Ru(0001)-p(2×2)-O (θ = 1/4, hcp sites), surface Ru atom (bonded to O and 9 Ru, and to C and Ru of the adsorbate; 1.1 Å below the adsorbate-free surface's top heavy atom; one of 2 alike) beside reacted RuCpEt(CO)2 (split into C7H5O2Ru (on Ru) and C2H5 (on Ru)), surface coverage 0.99 nm⁻² / r2SCAN+rVV10 (remark: other products may be lower) / Ru-O bond distance: 2.05 Å / min. Ru-Ru bond distance: 2.61 Å / length of the longest ruthenium–ruthenium bond: 2.83 Å / r(Ru_surf–C_ads): 2.21 Å / Ru–Ru bond length to the adsorbate: 2.68 Å